DFT results

PBEsol run on Rh4Zn3Al in I4/mmm (remark: without LO-TO splitting) finished: highest zone-center phonon = 315 cm-1
HSE06 run on CaF2 in P42/mnm finished: computed band gap = 8.91 eV [measured: CaF2 (fluorite, Fm-3m): band gap = 12.0 eV]
PET-MAD-S 1.6+D3(BJ) (machine-learned potential) run on tetragonal AlN in No. 136, +2% biaxial strain in the (110) plane finished: mean lattice thermal conductivity at 300 K = 185.3 W/(m K), lattice thermal conductivity across the c axis at 300 K = 158.0 W/(m K), lattice thermal conductivity along the c axis at 300 K = 239.8 W/(m K), mean lattice thermal conductivity at 300 K with a single isotope of each element = 185.4 W/(m K) [measured: AlN (phase not stated): thermal conductivity = 173.2 W/(m K) (ceramic, sintered at 5 GPa, then annealed at 5 GPa, 970 C, 2 h; contains grain-boundary phase; density 3.318 g/cm3); unstrained AlN (2H, P63mc): thermal conductivity = 2.85 W/(cm K); unstrained AlN (P63mc): thermal conductivity = 180 W/(m K) (substrate ceramic)]
HSE06+D3(BJ) run on monoclinic AuNO₂F₆ in No. 10 finished: computed smallest direct gap = 4.412 eV, shear modulus (Hill average) = 7.08 GPa, Young's modulus (Hill average) = 18.33 GPa, Poisson's ratio (Hill average) = 0.294
SevenNet-l3i5 (machine-learned potential) run on monoclinic CO₂ in No. 5, -3% biaxial strain in the (001) plane finished: energy relative to the unstrained cell = 14.16 meV/atom, mean in-plane stress, positive in tension = -8.130 GPa
MACE-MPA-0 (machine-learned potential) run on hexagonal RuTiGe in No. 189 (remark: doubtful: it relaxed to a cell whose proportions differ from the given one's by over 8%) finished: bulk modulus = 182 GPa
PBEsol run on rhombohedral AgCu₃InMg in No. 160 finished: lowest optical phonon at the zone centre (negative if imaginary) = 51.17 cm⁻¹
PBEsol run on orthorhombic MgRb₂CsBr₅ in No. 71, +0.75% biaxial strain in the (100) plane finished: lowest optical phonon at the zone centre (negative if imaginary) = 34.47 cm⁻¹, mean electronic relative permittivity = 2.871, long-wavelength refractive index (mean over directions) = 1.694
PET-OMat-S (machine-learned potential) run on cubic Zn₂AgZr in No. 225 finished: shear modulus (Hill average) = 39.27 GPa, Young's modulus (Hill average) = 104.4 GPa, elastic constant C11 = 137.3 GPa, elastic constant C12 = 84.12 GPa, elastic constant C44 = 50.99 GPa, Poisson's ratio (Hill average) = 0.329
HSE06 run on monoclinic Zn₂HgMgTe₃Se in No. 8 finished: bulk modulus = 45 GPa
PET-OMAD-S+D3(BJ) (machine-learned potential) run on triclinic AlBrI₂ in No. 2 finished: volume = 34.1 Å³/atom
HSE06 run on hexagonal InFrTe₂ in No. 194 finished: computed band gap = 1.09 eV
DD-RSH-CAM run on rhombohedral ZnCd₂BeS₄ in No. 160, +2.4% uniaxial strain along [11-20] finished: computed smallest direct gap = 3.102 eV
TPSS run on A15 SnTa₃, -1.5% uniaxial strain along [111] finished: density of states within about 0.2 eV of the Fermi level = 1.124 states/eV per atom
HSE06 run on orthorhombic Sc₄As₃S in No. 65 finished: volume = 19.7 Å³/atom
HSE12 run on wurtzite GaN in No. 186 finished: computed band gap = 3.59 eV [measured: band gap = 3.4 eV (hexagonal)]
PBEsol run on Au4BrCl3 in Amm2 (remark: without LO-TO splitting) finished: highest zone-center phonon = 344 cm-1
rev-vdW-DF2 run on monoclinic Al₃PtRu₂ in No. 10 finished: computed band gap = 0.00 eV
r2SCAN run on YMo2B6 in P6/mmm finished: density of states within about 0.2 eV of the Fermi level = 0.458 states/eV per atom
SevenNet-l3i5 (machine-learned potential) run on hexagonal InNb₄C₂Te in No. 187 finished: bulk modulus = 136 GPa
MS-PBEl run on tetragonal CoRhCaP₂ in No. 119 finished: formation energy = -0.83 eV/atom
PBEsol run on monoclinic ZnSiPSb in No. 9 finished: volume = 22.5 Å³/atom
r2SCAN+D4 run on tetragonal AlGa₃P₄ in No. 121 finished: highest zone-centre vibration of the computed cell = 451.4 cm⁻¹
r2SCAN run on monoclinic HfZn₂O₄ in No. 12 finished: hole mass (harmonic mean over directions) = 1.370 m_e